Computed values

a Fe2P-type Pt₂Ge(202̄1) slab in P6̄2m, no. 189 was studied in r2SCAN meta-GGA, where its surface formation energy equals 1.24 J/m2.